Calculations on MnAl [Pm-3m] with WC yield an electronic density of states near the Fermi level (within about 0.4 eV) of 0.977 states/eV per atom, a spin polarization near E$_{F}$ of -77.01 % and a highest spin moment of any atom of 1.835 Bohr magnetons. In the lab, MnAl (τ, P4/mmm) shows an ordered moment of 1.94 μB (for Mn).